First-principles data

Q: What does r²SCAN+U and HSE06 give for Ba2NiTe4O10Cl2 in P-1?
A: The ε_∞ is 3.58, the ionic dielectric constant ε_ion is 12.3, the refractive index n is 1.89, the Δn is 0.242, the normal-incidence reflectance below the band gap is 0.095 and the clamped-ion polarisability is 39.0 Å³ per formula unit.

Q: What does hybrid DFT (HSE06) give for MgZn4Se5 in P3m1?
A: The ε_∞ is 5.59, the refractive index n is 2.37, the Δn is 0.000, the normal-incidence reflectance below the band gap is 0.165 and the clamped-ion polarisability is 33.9 Å³ per formula unit.

Q: What does r²SCAN and r²SCAN+rVV10 give for KAsSe2 in Cc?
A: The ε_∞ is 5.14, the ionic dielectric constant ε_ion is 2.76, the refractive index n is 2.27, the Δn is 0.399, the normal-incidence reflectance below the band gap is 0.150 and the clamped-ion polarisability is 16.7 Å³ per formula unit.

Q: What does hybrid DFT (HSE06) give for monoclinic Al2As4Ba2Ca in C2/m, No. 12?
A: The ε_∞ is 8.69, the refractive index n is 2.95, the Δn is 0.158, the normal-incidence reflectance below the band gap is 0.243 and the clamped-ion polarisability is 41.3 Å³ per formula unit.